First-principles data

| compound | space group | case | theory | specific surface energy [J m⁻²] |
|---|---|---|---|---|
| Ag2 Ge1 Hg1 S3 Te1 | Cm | (010) slab | r²SCAN | 0.3 |
| kappa-Hf9W4Co | - | (10-10) slab, ISPIN = 1 | r²SCAN | 2.3 |